DFT results

amorphous InGaZnO4 cooled from the melt at 270 K/ps, O atom (of a hydroxyl; neighbours Zn at 1.98 Å (which has 4 O), Zn at 1.99 Å (5 O), In at 2.13 Å (5 O); H at 1.030 Å; 1.03 Å from the defect) at interstitial H (charge +1; as a hydroxyl; nearest metals Zn at 2.4 Å, Zn at 2.5 Å, Zn at 2.6 Å, Ga at 2.6 Å and In at 2.6 Å) by HSE06 on r2SCAN geometries (remark: such values missed their lab check; a learned potential made the glass) => quadrupole coupling C_Q of ¹⁷O -2.80 MHz, field-gradient asymmetry η 0.12